Q: What does PET-OMAD-S (machine-learned potential) give for rocksalt LiBr (Fm-3m, No. 225) (at 5 GPa)?
A: The bulk modulus B is 53 GPa.
When LiBr (NaCl structure, Fm-3m) at ambient pressure is measured, the bulk modulus is 23.8 GPa (298 K, adiabatic).

Task: estimate the PBEsol result for hexagonal RuTi2C (P6_3/mmc, No. 194).
Answer: bulk modulus B 222 GPa

Task: estimate the PET-OMAD-S (machine-learned potential) result for cubic ordered CuBr0.75Cl0.25 (P-43m, No. 215).
Answer: bulk modulus B 56 GPa

Task: estimate the PET-OMat-S (machine-learned potential) result for hexagonal ordered Ta0.5Nb0.5N (P-6m2, No. 187) (1 + 1 superlattice).
Answer: bulk modulus B 332 GPa

Task: estimate the PBEsol result for trigonal ZnBeS2 (P3m1, No. 156) (+3% biaxial strain in the (0001) plane).
Answer: bulk modulus B 72 GPa

Task: estimate the PET-MAD-S 1.6 (machine-learned potential) result for orthorhombic VWC2 (Pmm2, No. 25).
Answer: bulk modulus B 275 GPa

Task: estimate the PET-OMAD-S (machine-learned potential) result for cubic Sn4Ni4ZrHf3 (P-43m, No. 215).
Answer: bulk modulus B 125 GPa

Q: What does PBE give for cubic Ag (Fm-3m, No. 225)?
A: The bulk modulus B is 92 GPa.
As measured, it has a bulk modulus of 102 GPa (cubic, 298 K, adiabatic).